* P4mm PbTiO3(001) ferroelectric capacitor with RuO2-terminated SrRuO3(001) top and bottom electrodes in short circuit, 13 cation planes thick, ending in PbO, cubic perovskite SrRuO3 strained to fit the film, abrupt single-domain model, planes counted from the interface that the polarization points away from: r2SCAN+rVV10 (remark: not checked against measurements) LDOS at EF (cation plane 13) 0.10 per eV per cation
* polar tetragonal (P4mm) BaTiO3(001) slab between the (001) faces of two short-circuited platinum electrodes, 17 cation planes thick, ending in BaO, fcc Pt strained to fit the film, abrupt single-domain model, planes counted from the interface that the polarization points away from: r2SCAN+rVV10 (remark: not checked against measurements) LDOS at EF (cation plane 13) 1.4e-06 per eV per cation, LDOS at EF (cation plane 14) 0.00038 per eV per cation, LDOS at EF (cation plane 15) 0.00013 per eV per cation, LDOS at EF (cation plane 16) 0.0064 per eV per cation, LDOS at EF (cation plane 17) 0.018 per eV per cation